Computed values

a-InGaZnO4 obtained at a quenching rate of 3 K ps⁻¹, O atom (neighbours Ga at 1.97 Å (which has 5 O), Zn at 2.01 Å (4 O), Zn at 2.09 Å (4 O), In at 2.25 Å (5 O); 2.48 Å from the defect) at an O vacancy holding one H (charge +1; as H on metal; the missing O was bonded to 1 In, 1 Ga and 2 Zn; nearest metals Zn at 1.7 Å, Zn at 1.8 Å, Ga at 2.1 Å, In at 3.0 Å and Zn at 3.2 Å) by r²SCAN ΔSCF (remark: not checked against measurements; a learned potential made the glass; includes a lasting rearrangement of the glass; without the cell's charged background, about 0.2 eV higher per unit of positive charge) → O 1s chemical shift in binding energy, referenced to the average of all O sites in the defect-free film 0.01 eV
amorphous SiO2 with 4.1 OH/nm², reaction O-H* + Ru(EtCp)(dmpd) → O-Ru(EtCp)* + Hdmpd (Ru(EtCp)(dmpd) = (2,4-dimethylpentadienyl)(ethylcyclopentadienyl)ruthenium) at a full inhibitor layer of trimethoxy(propyl)silane (bound by Si(nPr)(OMe)3 + H* → SiC5H13O2* + CH4O; 2.8 per nm²), less one molecule per cell,, surface cell area 1.45 nm² by r²SCAN+rVV10 (remark: not checked against measurements; one patch of a glass that a learned potential made; the slab has a lower form) → apparent barrier (transition state vs. separated reactants) 0.22 eV, activation energy from the adsorbed state 1.14 eV, shift of the transition-state energy by the inhibitor, inhibited less uninhibited surface, each at its best site 0.77 eV, ΔE, separated reactants → adsorbed products 0.00 eV, net reaction energy with reactants and products at infinite separation 1.47 eV